{"formula": "V_Ga near the interface of Al₂O₃ with the As-terminated (001) face of In₀.₅Ga₀.₅As", "case": "distance from interface 1 5.4 Å, within In₀.₅Ga₀.₅As, upper (001) face ending in As and adjoining Al₂O₃", "xc": "hybrid DFT (HSE06)", "remark": "one site in one model; a metastable level; the defect moves or rebonds away from this site; this method missed its lab check", "thermodynamic charge-state transition energy (+3/+2) from the valence band top of In₀.₅Ga₀.₅As [eV]": 0.12, "thermodynamic charge-state transition energy (0/-1) from the valence band top of In₀.₅Ga₀.₅As [eV]": 0.36}